Simulation summary

At the LDA level, NbPt$_{2}$ (001) [Immm, no. 71] (film 8.5 angstroms in thickness) shows a work function of 5.6 eV. At the LDA level, the (100) surface of IrPtGe2 [Pmn21] (3.6 Å film) shows a work function of 5.0 eV. According to PBEsol, Ta$_{2}$N (110) [I4$_{1}$/amd, no. 141] (film 6.2 angstroms in thickness) has a work function of 3.8 eV. According to PBEsol, FeB-type HfSi (100) (film 6.8 angstroms in thickness) has a work function of 2.9 eV. According to r2SCAN, VMoN$_{2}$ (10$\bar{1}$0) [P$\bar{3}$m1, no. 164] (film 4.9 angstroms in thickness) has a work function of 4.6 eV. As measured, ZrAl3 (phase not stated) has a work function of 3.31 eV (1400 K, approximate). According to r2SCAN+D3(BJ), D023 ZrAl$_{3}$ (100) [I4/mmm, no. 139] (film 10.0 angstroms in thickness) has a work function of 4.3 eV. At the LAK level, ZrGeTe (100) [P4/nmm, no. 129] (film 15.5 angstroms in thickness) shows a work function of 4.1 eV. At the PBE level, the (100) surface of Sr2CuO3 [Immm] (3.6 Å film) shows a work function of 1.5 eV. At the PBE+D3(BJ) level, a sheet of HfSeTe [P2/m] (1 layer) shows a work function of 4.9 eV. At the revPBE level, NbTiO$_{4}$ (100) [I$\bar{4}$m2, no. 119] (film 3.9 angstroms in thickness) shows a work function of 3.6 eV. At the RPBE level, the (11-20) surface of MoP [P-6m2] (11.3 Å film) shows a work function of 4.3 eV. At the PW91 level, Ni$_{3}$Sn$_{4}$ (001) [C2/m, no. 12] (film 15.3 angstroms in thickness) shows a work function of 4.3 eV. At the PBEsol level, the (010) surface of Zr2NiZnAl2 [C2/m] (7.6 Å film) shows a work function of 4.1 eV. At the PBE level, PtAs$_{2}$ (11$\bar{2}$0) [P$\bar{3}$m1, no. 164] (film 5.4 angstroms in thickness) shows a work function of 4.8 eV. In the lab, VO2 (P21/c) shows a work function of 4.81 eV. According to RPBE, rutile VO$_{2}$ (100) [P4$_{2}$/mnm, no. 136] (film 11.3 angstroms in thickness) has a work function of 5.5 eV. According to PW91, a (10$\bar{1}$0) thin film of Al (approx. thickness 7 Å, Ag instead of the outermost Al) has a work function of 4.3 eV. According to LDA, a (001) thin film of Mo (~8 Å thick) has a work function of 4.3 eV. According to PBEsol, the (10-10) surface of Fe2P-type Pt2Ge [P-62m] (11.8 Å film) has a work function of 5.2 eV. At the PBEsol level, ordered W$_{0.5}$Mo$_{0.5}$Si$_{2}$ (100) [C2/m, no. 12] (film 3.9 angstroms in thickness) shows a work function of 4.5 eV. According to LDA, a sheet of Bi4AsTe4Cl [C2/m] (2 layers) (remark: doubtful) has a work function of 4.9 eV. Experimentally, EuO (Fm-3m) has a work function of 2 eV. At the r2SCAN level, rock-salt EuO (110) (film 7.0 angstroms in thickness) shows a work function of 2.5 eV. At the PBE level, a (001) thin film of HfNi (~10 Å thick) shows a work function of 4.0 eV. At the PBE level, SrNi$_{2}$Ge$_{2}$ (101) [I4/mmm, no. 139] (film 3.8 angstroms in thickness) shows a work function of 4.6 eV. According to PBEsol, FeSb$_{2}$ (010) [Pnnm, no. 58] (film 16.1 angstroms in thickness) (remark: doubtful) has a work function of 4.7 eV.